First-principles data

When a C(i)^{0} center in AlB2-type VB2 (24-atom host supercell) is calculated with DFT-r2SCAN, the density of states within about 0.4 eV of the Fermi level is 0.343 states/eV per atom. When Ta4MoW3N4 (I4mm) is calculated with DFT-PBEsol, the density of states within about 0.4 eV of the Fermi level is 0.237 states/eV per atom and the energy of mixing from TaMoN and TaWN in the P4/nmm structure is -0.727 meV/atom. We ran N12 on the Hf-Ru-Al compound Hf2RuAl3 (#166) and found that its density of states within about 0.4 eV of the Fermi level is 0.781 states/eV per atom. We ran DFT-HSE06 on the La-Ga-Al compound La3Ga3Al (#2) and found that its density of states within about 0.4 eV of the Fermi level is 0.547 states/eV per atom.